Simulation summary

We ran r2SCAN on r2SCAN+rVV10 geometries on a surface Mo atom (bonded to H, O and 10 Mo; 1.2 Å below the adsorbate-free surface's top heavy atom) beside reacted H2S (split into SH (on Mo) and H (on Mo)) on 0.5 ML O(3-fold hollow)/Mo(110)-(2×1) (surface coverage 0.89 nm⁻²) (remark: other products may be lower) and found that its Mo Bader charge (ground state) is 0.47 e and its Bader charge on Mo in the core-hole state, including the charge of the hole is 0.02 e.